Computed values

Zr2SeTe3 (Pm) was studied in rev-vdW-DF2, where its formation energy equals -1.01 eV/atom.

Within TASK, a copper-on-iron substitution (site 2 of 2) in Mn-Fe-Ni compound MnFe₄Ni₁₅ (No. 123) (25% Cu-doped) is found to have a density of states within about 0.4 eV of the Fermi level of 0.660 states/eV per atom, a spin polarisation near the Fermi level of -58.71 %, a net spin moment of the cell of 23.04 μB and a largest spin moment on one atom of 3.817 μB.

Within DFT (r2SCAN), a neutral vacant manganese site in Mn-Fe-Ga compound Mn₂FeGa (No. 123) (32-atom host supercell, chemical potentials taken from the elemental phases) (remark: doubtful: it relaxed to a cell whose proportions differ from the given one's by over 8%) is found to have a formation energy of 1.52 eV.

Within vdW-DF-cx, Nb substituting for Y in AlB2-type YB2 (P6/mmm) (1 in 18) is found to have a density of states within about 0.4 eV of the Fermi level of 0.327 states/eV per atom.

Within DFT (PBEsol), a (010)-oriented surface of Ru-Co-Ni compound Ru₃Co₂Ni₂ (No. 8) (3.9-Å-thick slab) is found to have a surface energy of 2.98 J/m2.

Within DFT (r2SCAN), the Ru-Rh-Co compound Ru₂RhCo₅ (No. 156) is found to have a density of states within about 0.4 eV of the Fermi level of 0.983 states/eV per atom, a spin polarisation near the Fermi level of -22.04 % and a largest spin moment on one atom of 1.960 μB.

Si substituting for As (12-fold site) in Ca2Mg5As3N2 (I4/mmm) (1 in 12) was studied in WC, where its density of states within about 0.4 eV of the Fermi level equals 0.398 states/eV per atom.

Within hybrid DFT (HSE06), a neutral native arsenic interstitial in Y₄AsSe₃ (No. 221) (32-atom host supercell, chemical potentials taken from the elemental phases) (remark: doubtful: it includes the strain energy of another functional's geometry) is found to have a formation energy of 2.35 eV.

Within SCAN+rVV10, a neutral vacant zinc site in Mg-Zn compound Mg₇Zn (No. 187) (cell size N_atoms = 48) (remark: doubtful) is found to have a density of states within about 0.4 eV of the Fermi level of 0.318 states/eV per atom.

Within hybrid DFT (HSE06), the Hf-Zr-Ag compound HfZr₄Ag (No. 123) is found to have a density of states within about 0.2 eV of the Fermi level of 0.862 states/eV per atom.

Within DFT (r2SCAN), a neutral vacant zirconium site in SrZrO₃ (strontium zirconium trioxide) (No. 12) (cell size N_atoms = 40) is found to have a net spin moment of the cell of 4 μB and a largest spin moment on one atom of 0.851 μB.

Within DFT (r2SCAN), the (11-20) surface of YSiO (R-3m) (9.4 Å film) is found to have a mean distance to the nearest neighbour of 2.230 Å, a distance between the film's outermost nuclei of 7.676 Å and a shortest distance between two atoms of 2.154 Å.

Within TM, CaLa₂RhS₆ (calcium lanthanum rhodium sulfide) (No. 148) is found to have a density of states within about 0.4 eV of the Fermi level of 0.641 states/eV per atom.

Within DFT (r2SCAN), Bi substituting for Si in ThSi2-type YSi2 (I41/amd) (1 in 20) is found to have a lattice constant a of 3.961 Å, a lattice constant c of 15.29 Å, a mean distance from the doped site to its 3 nearest neighbours of 2.728 Å and a change in volume per atom of 4.371 %.

Within DFT (PBEsol), Cs₂NH₅ (No. 8) is found to have an electron effective mass of 0.87 m_e.

Within DFT (PBEsol), CsCrSe₂ (cesium chromium selenide) (No. 160) is found to have a shear modulus (Hill average) of 27.69 GPa, a Young's modulus (Hill average) of 69.73 GPa, an elastic constant C11 of 83.63 GPa, an elastic constant C12 of 29.78 GPa, an elastic constant C13 of 27.95 GPa and an elastic constant C33 of 96.55 GPa.

A (112̄0)-oriented surface of Ga₄HgP₄Se (No. 160) (7.8-Å-thick slab) was studied in DFT (PBEsol), where its ionization potential equals 5.42 eV.

Within GW (G0W0 from r2SCAN), Al2V2O7 (C2/c) is found to have a calculated band gap of 1.75 eV.

A neutral vacant gallium site (next to 1 As and 3 Sb) in Ga₂In₅AsSb₆ (No. 8) (cell size N_atoms = 42) was studied in DFT (r2SCAN) (remark: doubtful), where its net spin moment of the cell equals 1.092 μB.

the Sc-Cu-Zn compound Sc₅CuZn₄ (No. 123) was studied in PET-MAD-S 1.6 (machine-learned potential) (remark: without LO-TO splitting), where its highest zone-center phonon equals 226 cm-1.

HfZr₅O₆ (hafnium zirconium oxide) (No. 189) was studied in optB86b-vdW (remark: doubtful: it includes the strain energy of another functional's geometry), where its energy of mixing from ZrO and HfO in the P-62m structure equals -3.887 meV/atom.

A nanosheet of SnGeSSe (No. 11) (2 layers thick) was studied in rev-vdW-DF2, where its electron affinity equals 4.04 eV.

The (101) surface of Li4SSe (P4/mmm) (10.0 Å film) was studied in DFT (LDA) (remark: doubtful: it includes the strain energy of another functional's geometry), where its surface energy equals 0.41 J/m2.

Within hybrid DFT (HSE06), a (001) film of Sc2GaSn3 (about 8 Å thick (on the ordered crystal's own axes), with Zn for the outermost Sn) is found to have a calculated band gap of 0.00 eV.

Within DFT (r2SCAN), a neutral In vacancy (site 1 of 5) in In5AlP5As (Pm) (24-atom cell) is found to have a calculated gap between filled and empty levels of 0.000 eV.

A bromine-on-iodine substitution in Zn₂NI (No. 62) (1/8 substitution) was studied in hybrid DFT (HSE06), where its lattice constant a equals 6.349 Å, its lattice constant b equals 6.251 Å, its lattice constant c equals 8.009 Å, its mean distance from the doped site to its nearest neighbour equals 2.740 Å and its change in volume per atom equals -0.943 %.

Cd₃MgAsSe₂I (No. 1) was studied in PET-OMat-S (machine-learned potential), where its formation energy equals -0.61 eV/atom.

The (100) surface of K2NaNbO4 (I-4) (8.6 Å film) was studied in HSE12s, where its calculated smallest direct gap equals 4.877 eV.

Within DFT (PBEsol), a neutral scandium-on-yttrium antisite (site 2 of 2) in YScInN₃ (yttrium scandium indium nitride) (No. 5) (48-atom host supercell, chemical potentials taken from the elemental phases) is found to have a formation energy of -0.32 eV.

W substituting for Nb (3-fold site) in Nb2CuCS2 (P3m1) (1 in 8) was studied in HISS, where its density of states within about 0.4 eV of the Fermi level equals 0.187 states/eV per atom.

Within DFT (r2SCAN), a neutral vacant carbon site in Ti₃CAsN (No. 164) (cell size N_atoms = 48) is found to have a mean outward shift of the defect site's first shell of neighbours of 0.077 Å and a largest shift of a host atom of 0.086 Å.

Within hybrid DFT (HSE06), a (010)-oriented surface of SrGaTaO₅ (strontium gallium tantalum oxide) (No. 15) (9.2-Å-thick slab) is found to have a calculated smallest direct gap of 3.090 eV.